Computed values

Task: estimate the DFT-r2SCAN result for tetragonal Al1 Nb1 W6 (space group P4/mmm, No. 123) (under biaxial strain of +1.6% in the (001) plane).
Answer: average DOS within approximately ±0.2 eV of the Fermi level 0.741 states/eV per atom, strain energy per atom 9.336 meV atom⁻¹ and avg. in-plane stress (+ = tension) 5.684 GPa

Task: estimate the vdW-DF3-opt1 result for YIrP (space group P-6m2).
Answer: average DOS within approximately ±0.2 eV of the Fermi level 0.627 states/eV per atom, mean Fermi speed 4.833 10⁵ m/s, G_H 50.18 GPa, Young's modulus E in the Hill approximation 134.9 GPa, C11 265.5 GPa and C12 174.3 GPa

Task: estimate the DFT-PBEsol result for tetragonal Ag1 Au6 Pt1 (space group I4/mmm, No. 139) (under biaxial strain of +1.5% in the (110) plane) (remark: doubtful).
Answer: average DOS within approximately ±0.2 eV of the Fermi level 0.310 states/eV per atom and strain energy per atom 2.987 meV atom⁻¹

Task: estimate the SOGGA result for tetragonal Fe1 Hf3 Ir2 (space group P4/mmm, No. 123) (under biaxial strain of +1.2% in the (001) plane) (remark: doubtful).
Answer: average DOS within approximately ±0.2 eV of the Fermi level 0.639 states/eV per atom

Q: What does DFT-PBEsol give for Ti2Mn2Pt2AlGe (space group P-4m2)?
A: The average DOS within approximately ±0.2 eV of the Fermi level is 0.423 states/eV per atom, the spin polarisation in the vicinity of the Fermi level is 10.27 % and the largest on-site spin moment is 0.412 μ_B.

Q: What does DFT-r2SCAN give for CuAg5Sn2 (space group Pm)?
A: The average DOS within approximately ±0.2 eV of the Fermi level is 0.257 states/eV per atom.

Q: What does DFT-r2SCAN give for monoclinic Fe5 Mn2 Pd3 (space group P2/m, No. 10)?
A: The average DOS within approximately ±0.2 eV of the Fermi level is 0.570 states/eV per atom, the spin polarisation in the vicinity of the Fermi level is -44.37 % and the largest on-site spin moment is 3.363 μ_B.

Task: estimate the WC result for trigonal Hg1 Se1 Si1 (space group P3m1, No. 156) (external pressure of 2 GPa).
Answer: average DOS within approximately ±0.2 eV of the Fermi level 0.303 states/eV per atom and mean Fermi speed 8.456 10⁵ m/s

Q: What does DFT-PBEsol give for V4TiC5 (space group R-3m) (-1% biaxial strain in the (0001) plane)?
A: The average DOS within approximately ±0.2 eV of the Fermi level is 0.421 states/eV per atom, the strain energy per atom is 3.654 meV atom⁻¹ and the avg. in-plane stress (+ = tension) is -6.770 GPa.

Task: estimate the vdW-DF2 result for orthorhombic Ag1 Au1 Ba2 In1 (space group Imm2, No. 44) (-1.2% uniaxial deformation along [010]) (remark: doubtful: it relaxed to a cell whose proportions differ from the given one's by over 8%).
Answer: average DOS within approximately ±0.2 eV of the Fermi level 0.800 states/eV per atom, strain energy per atom 0.394 meV atom⁻¹ and uniaxial stress (tension positive) -0.272 GPa

Task: estimate the vdW-DF-cx result for orthorhombic Ag3 La4 Li1 (space group Pmm2, No. 25).
Answer: average DOS within approximately ±0.2 eV of the Fermi level 1.047 states/eV per atom

Task: estimate the DFT-PBEsol result for tetragonal Al2 Mn1 V1 (space group P4/mmm, No. 123) (+3% biaxial (001) strain at constant perpendicular cell length).
Answer: average DOS within approximately ±0.2 eV of the Fermi level 0.763 states/eV per atom, spin polarisation in the vicinity of the Fermi level -1.59 %, largest on-site spin moment 2.358 μ_B, E_MAE (easy axis > 0) 0.065 meV atom⁻¹, magneto-crystalline anisotropy energy (MAE) per volume (positive values favour an easy axis) 0.738 MJ/m³ and orbital moment of the most magnetic element 0.026 μ_B

Q: What does DFT-HSE06 give for B1 gallium arsenide?
A: The average DOS within approximately ±0.2 eV of the Fermi level is 0.488 states/eV per atom and the mean Fermi speed is 9.985 10⁵ m/s.

Q: What does vdW-DF-cx give for orthorhombic Ag1 Zn5 (space group Cmmm, No. 65) (-2.25% uniaxial deformation along [010])?
A: The average DOS within approximately ±0.2 eV of the Fermi level is 0.301 states/eV per atom.

Task: estimate the SCAN+rVV10 result for orthorhombic Ag3 Co2 Ir3 (space group Amm2, No. 38) (same cell size and shape as Co2Ag3Cu3).
Answer: average DOS within approximately ±0.2 eV of the Fermi level 0.813 states/eV per atom, spin polarisation in the vicinity of the Fermi level -4.71 % and largest on-site spin moment 1.958 μ_B

Q: What does LDA (VWN) give for NiAs-type niobium monosulfide (NiAs-type before relaxation)?
A: The average DOS within approximately ±0.2 eV of the Fermi level is 0.685 states/eV per atom and the mean Fermi speed is 5.074 10⁵ m/s.

Task: estimate the BLYP result for monoclinic Hg1 Na6 Sn2 (space group C2/m, No. 12).
Answer: average DOS within approximately ±0.2 eV of the Fermi level 0.135 states/eV per atom

Q: What does DFT-r2SCAN give for tetragonal Ga1 Pd5 Zr1 (space group P4/mmm, No. 123)?
A: The average DOS within approximately ±0.2 eV of the Fermi level is 0.164 states/eV per atom.

Q: What does rVV10 give for hexagonal nickel disulfide (space group P63mc, No. 186) (-1.2% uniaxial deformation along [11-20])?
A: The average DOS within approximately ±0.2 eV of the Fermi level is 0.380 states/eV per atom, the strain energy per atom is 1.011 meV atom⁻¹ and the uniaxial stress (tension positive) is -1.665 GPa.

Q: What does DFT-HSE06 give for orthorhombic Co1 Ir2 Ta1 (space group Amm2, No. 38)?
A: The average DOS within approximately ±0.2 eV of the Fermi level is 0.288 states/eV per atom.

Q: What does DFT-PBEsol give for monoclinic Ag2 Co3 Cu2 (space group Cm, No. 8) (external pressure of 10 GPa)?
A: The average DOS within approximately ±0.2 eV of the Fermi level is 0.865 states/eV per atom, the spin polarisation in the vicinity of the Fermi level is -63.51 % and the largest on-site spin moment is 1.567 μ_B.

Q: What does DFT-PBEsol give for tetragonal Ag2 Al2 La1 (space group I4/mmm, No. 139)?
A: The average DOS within approximately ±0.2 eV of the Fermi level is 0.633 states/eV per atom.

Task: estimate the DFT-PBEsol result for orthorhombic Fe2 Ni1 Pd3 Pt2 (space group Amm2, No. 38) (-4.5% uniaxial deformation along [010]).
Answer: average DOS within approximately ±0.2 eV of the Fermi level 1.013 states/eV per atom, spin polarisation in the vicinity of the Fermi level -35.27 %, largest on-site spin moment 2.879 μ_B and uniaxial stress (tension positive) -15.64 GPa

Task: estimate the DFT (LDA) result for tetragonal C1 Fe1 La1 N1 (space group P4/nmm, No. 129) (external pressure of 10 GPa).
Answer: average DOS within approximately ±0.2 eV of the Fermi level 0.383 states/eV per atom